Simulation summary

At the CCSD(T)//ωB97X-D3(BJ) level, the homogeneous gas reaction MoO₂F₂ + H₂O → MoO(OH)₂F₂ (addition route) (remark: not checked against measurements; its basis overbinds saddles with such heavy atoms, so the barrier is probably too low) shows an activation enthalpy at 298 K (from separated reactants, singlet path) of 66.4 kJ/mol.